Calculated properties

GGA-PBEsol predicts that FeNi (space group No. 221) has a DOS near EF (about ±0.2 eV) of 1.597 states/eV per atom, a mean magnitude of the group velocity on the Fermi surface of 2.603 10⁵ m/s, a spin polarization near the Fermi level of -79.03 % and a max. atomic spin moment ms of 2.725 μB. Measurements on Fe0.5Ni0.5 (alloy, Fm-3m) find an ordered moment of 2.6 μB (for Fe, neutron diffraction and magnetometry).

r²SCAN predicts that Cd2Mn2SSe3 (space group P1) (-1.2% uniaxial strain along [001]) has an electron effective mass m* of 0.20 m0.

GGA-PBEsol gives MgSn2PbTe4 (space group No. 10) (remark: without LO-TO splitting) a maximum zone-center phonon frequency (no LO-TO splitting) of 167 cm⁻¹.

GGA-PBEsol predicts that In2Sn (space group No. 225) (fixed In2Ge cell) has a mean magnitude of the group velocity on the Fermi surface of 9.878 10⁵ m/s.

PBEsol+D3(BJ) gives C2H10BN (space group No. 14) a theoretical minimum direct energy gap of 6.252 eV.

MVS predicts that C18H12N4 (space group P-1) (at 1.5 GPa) (remark: doubtful) has a hole effective mass (harmonic mean over directions) of 0.670 m0.

CHGNet 0.3.0+D3(BJ) (machine-learned potential) gives Si6H14O5 (space group No. 5) (pressurized to 3 GPa) a mean atomic volume of 9.5 Å^3/atom.

GGA-PBEsol gives ordered Mg0.5Cd0.5 (space group No. 166) an isotropic aggregate VP of 3.594 km/s, a vt (polycrystal) of 1.733 km/s and a θD^el of 209.3 K.

r²SCAN gives Lu2RhCuGe4 (space group Amm2) (-3% uniaxial strain along [010]) a maximum distance from Lu to its first-shell neighbors of 3.481 Å and a mean transverse normal strain of 0.910 %.

PET-OMat-S (machine-learned potential) predicts that Hf3VN (space group No. 221) has an E_f of -0.64 eV per atom.

GGA-PBEsol predicts that InGaB2As4 (space group No. 1) has an E_f of 0.12 eV per atom.

optB86b-vdW predicts that MgZrCoIn (space group No. 216) has a hole effective mass (harmonic mean over directions) of 1.114 m0, a GH of 47.03 GPa, a Young's modulus E in the Hill approximation of 123.4 GPa, a C11 of 146.5 GPa and a C12 of 90.77 GPa.

PET-OMat-S (machine-learned potential) predicts that Hf6AlGaN (space group No. 216) has an E_f of -0.58 eV per atom.

GAM predicts that Ba4Zr3O10 (space group No. 139) (pressurized to 8 GPa) has an electron effective mass m* of 0.55 m0.

GGA-PBEsol predicts that MnPd2Al4 (space group No. 166) (spin-unpolarized) has a DOS near EF (about ±0.4 eV) of 0.759 states/eV per atom and an energy relative to the FM-initialized state of 144.2 meV per Mn atom.

MS-PBEl gives Ta8V (space group No. 139) a DOS near EF (about ±0.2 eV) of 1.432 states/eV per atom.

HSE predicts that Ni3Al (space group No. 65) (remark: doubtful) has a mean magnitude of the group velocity on the Fermi surface of 3.959 10⁵ m/s.

PET-OMat-S (machine-learned potential) gives BaYCu2Pb2 (space group P-3m1) a mean atomic volume of 26.8 Å^3/atom.

SCAN+rVV10 gives B2Al5As4Bi3 (space group R3m) a DOS near EF (about ±0.4 eV) of 0.120 states/eV per atom.

PBEsol+DMFT predicts that Co3Pt2Cu (space group No. 12) (-2.25% equibiaxial strain in (001)) has a theoretical bandgap energy of 0.00 eV.

vdW-DF-cx gives NaLi3ZrSe2S2 (space group No. 35) a mean atomic volume of 26.6 Å^3/atom.

r²SCAN gives V3Ru2 (space group No. 123) a DOS near EF (about ±0.2 eV) of 1.026 states/eV per atom.

GGA-PBEsol predicts that Ni2Ag3 (space group I4/mmm) (remark: without LO-TO splitting) has a maximum zone-center phonon frequency (no LO-TO splitting) of 247 cm⁻¹.

GGA-PBEsol gives BaMg2LaFe (space group P4/mmm) (+1% biaxial strain in the (001) plane) a DOS near EF (about ±0.2 eV) of 0.933 states/eV per atom, a strain energy Es of 1.174 meV atom⁻¹ and a mean in-plane stress (negative in compression) of 0.667 GPa.

HSE06+D3 predicts that C16H10ZnN4O2 (space group No. 2) (uniaxially strained by +2.4% along [100]) has a maximum distance from H to its first-shell neighbors of 1.086 Å and a mean transverse normal strain of -0.851 %.

GGA-PBEsol predicts that SrHfTeO6 (space group No. 149) (fixed SrPtTeO6 cell) has a bulk modulus of 113 GPa.

r²SCAN predicts that Ni4Ru3Al (space group Pmmm) (-1.5% biaxial strain in the (001) plane) has a maximum distance from Al to its first-shell neighbors of 2.589 Å and a strain along the (001) plane normal of 1.782 %.

PET-OMat-S (machine-learned potential) predicts that CdZn3SeTe3 (space group No. 38) has an E_f of -0.48 eV per atom.

r²SCAN gives CrPd2 (space group No. 69) a DOS near EF (about ±0.4 eV) of 0.810 states/eV per atom and a max. atomic spin moment ms of 3.304 μB.

evGW0@r2SCAN gives TeAsBr (space group No. 156) (fixed TeAsI cell) a theoretical bandgap energy of 1.83 eV.

PET-OMAD-S (machine-learned potential) predicts that MgZn3Hg2Te6 (space group No. 5) has a mean atomic volume of 30.9 Å^3/atom.

GGA-PBEsol predicts that In3Sn (space group No. 194) has an E_f of 0.01 eV per atom.